Calculated properties

## tetragonal double perovskite Ba2YTaO6, neutral tantalum vacancy, Ta-rich
r2SCAN meta-GGA results
formation energy E_f: 17.89 eV

## Al4Si3P8 (space group #156)
r2SCAN meta-GGA results
ρ: 2.45 g/cm³
signed distance to the hull of all other phases (positive above): 100 meV per atom
cohesive energy Ec: 4.08 eV/atom

## SnB2O4 (space group #60)
r2SCAN meta-GGA results
formation energy from the elements: -2.19 eV/atom

## 3R-CuAlO2
RPA on RPBE's orbitals, for r²SCAN's lowest face results
surface formation energy calculated within the random-phase approximation (RPA): 1.07 J/m^2

## alpha-Ti3O5
r2SCAN meta-GGA results
bulk modulus B: 195 GPa

## NaIr3GaAl2 (space group #129)
r²SCAN+rVV10 results
shear modulus G: 38 GPa
modulus of elasticity: 100 GPa

## SnGe9 (space group #4)
r²SCAN+rVV10 results
formation energy from the elements: 0.02 eV/atom

## V7O8 (space group #8)
r²SCAN+U results
ρ: 5.23 g/cm³
signed distance to the hull of all other phases (positive above): 25 meV per atom
total DOS at the Fermi energy: 0.31 per eV per atom